Simulation summary

At the r2SCAN+rVV10 level, Ba3BeSe4 (No. 217) shows a density of 5.34 g/cm³, an energy above competing phases of 200 meV/atom and a cohesive energy of 4.50 eV/atom.
According to r²SCAN, Cs3Na3Se4Cl2 (P-62m) has a density of 3.44 g/cm³, an energy above competing phases of 91 meV/atom and a cohesive energy of 2.86 eV/atom.